First-principles data

* tetragonal NiW (#123): DFT (r2SCAN) formation enthalpy 0.1 eV/atom
* trigonal Au9Pd2Li (#164): DFT (r2SCAN) formation enthalpy -0.2 eV/atom
* rhombohedral Zn2BeS3 (#160): DFT (LDA) (remark: doubtful: it includes the strain energy of another functional's geometry) formation enthalpy -0.9 eV/atom
* Ba2FeLi (R3m): hybrid DFT (HSE06) (remark: not the ground state) formation enthalpy 0.3 eV/atom
* VMo3 (Fm-3m): DFT-PBEsol formation enthalpy -0.1 eV/atom
* monoclinic Bi2ScYO8 (#3): hybrid DFT (HSE06) formation enthalpy -2.0 eV/atom
* tetragonal ZnPt2ScCa (#119): DFT (LDA) (remark: doubtful: it includes the strain energy of another functional's geometry) formation enthalpy -0.9 eV/atom
* HfNbW2C4 (Cmmm): DFT-PBEsol formation enthalpy -0.3 eV/atom